r²SCAN+U gives barium cobalt vanadate (No. 148) a Bader volume averaged over Ba sites of 24.1 Å^3, a Bader volume averaged over Co sites of 8.8 Å^3, a Bader volume averaged over V sites of 7.4 Å^3 and a Bader volume averaged over O sites of 13.9 Å^3.
r²SCAN+rVV10 predicts that Rb6HCl5 (No. 12) has a Rb–H nearest-neighbor distance of 3.13 Å and a Rb–Cl nearest-neighbor distance of 3.23 Å.
r²SCAN+rVV10 gives Tl3La2UTe6 (No. 12) a density-of-states mass of conduction electrons of 2.3 mₑ, an electron effective density of states (Nc) at 300 K of 8.5e+19 per cm³, a spacing of the two lowest conduction bands in the spin channel of the CBM of 0.03 eV, a hole effective mass mp* of 18 mₑ, a density-of-states mass md* for holes of 11 mₑ and an effective DOS Nv (T = 300 K) of 8.7e+20 per cm³.
r²SCAN+rVV10 predicts that Tl2AgSnTe4 (No. 5) has a calculated band gap including spin-orbit coupling of 0.00 eV.
r2SCAN meta-GGA gives La2OSeF2 (No. 176) a number of electrons in occupied 5d states per La atom of 1.2, a DOS-weighted average of E − E_VBM over occupied La 5d states of -3.29 eV, a number of electrons in occupied 4f states per La atom of 0.2, a DOS-weighted average of E − E_VBM over occupied La 4f states of -2.34 eV, a number of electrons in occupied 2p states per O atom of 4.7 and a DOS-weighted average of E − E_VBM over occupied O 2p states of -2.48 eV.
r2SCAN meta-GGA predicts that LiSrNb2O6F (I-4m2) has an electron effective mass m* of 0.57 mₑ.
r2SCAN meta-GGA gives NdCoSi (No. 129) (remark: With all its spins parallel, the crystal lies 10 meV per spin above this order in r2SCAN, which is far less than in the model. So its spins don't follow the model, and none of these values can be relied on) an average spin moment per Co atom including induced moments of 0.52 μ_B.
r2SCAN meta-GGA predicts that V6CoSi (No. 200) has a Bader volume averaged over V sites of 11.2 Å^3, a Bader volume averaged over Co sites of 16.0 Å^3 and a Bader volume averaged over Si sites of 17.5 Å^3.